DFT (r2SCAN) predicts that a neutral interstitial hydrogen atom in AgPd3Ba2Sb4 (space group P-4m2, #115) (vs. pure elements, 30 atoms/cell) has an energy of formation of 0.29 eV. hybrid DFT (HSE06) gives a neutral nickel-site vacancy in NiIr3 (space group P4/mmm, #123) (Ir-rich environment, 32 atoms per supercell) (remark: doubtful: it includes the strain energy of another functional's geometry) an energy of formation of 2.15 eV. DFT-PBEsol gives neutral antisite antimony on the indium sublattice (next to 4 Sb) in Al2In2AsSb3 (space group P3m1, #156) (vs. pure elements, 32 atoms/cell) an energy of formation of 1.23 eV. DFT (r2SCAN) predicts that a neutral aluminum-site vacancy in AlMo2 (space group P-3m1, #164) (Al-rich environment, 27 atoms per supercell) has an energy of formation of 2.91 eV. DFT-PBEsol predicts that a neutral zinc-site vacancy in ZnAuNb4C2 (space group P-6m2, #187) (vs. pure elements, 32 atoms/cell) has an energy of formation of 2.48 eV. DFT-PBEsol gives neutral antisite chromium on the titanium sublattice in Cr2Ti2CN3 (space group R-3m, #166) (vs. pure elements, 32 atoms/cell) an energy of formation of 2.56 eV. DFT-PBEsol gives a neutral potassium-site vacancy in CuFeK2C6N6 (space group P-1, #2) (vs. pure elements, 32 atoms/cell) an energy of formation of 3.88 eV. DFT-PBEsol predicts that a neutral yttrium-site vacancy (site 2 of 3) in SnRh2Y5 (space group Fmmm, #69) (vs. pure elements, 32 atoms/cell) has an energy of formation of 2.31 eV.